First-principles data

A surface Al atom (bonded to 5 O, and to Cl of the adsorbate; 0.1 Å below the adsorbate-free surface's top heavy atom) beside reacted HCl (split into Cl (on Al) and H (on O)) on clean (1-102)-oriented α-Al<sub>2</sub>O<sub>3</sub> surface (surface coverage 0.82 nm⁻²) was studied in r²SCAN ΔSCF on r²SCAN+rVV10 geometries (remark: its lab check passed, but had no case like this; other products may be lower), where its XPS chemical shift of Al 2p3/2 from the substrate component equals 0.07 eV, its initial-state contribution to the Al 2p3/2 core-level shift relative to the substrate peak equals -0.06 eV and its final-state contribution to the Al 2p3/2 core-level shift relative to the substrate peak equals 0.13 eV.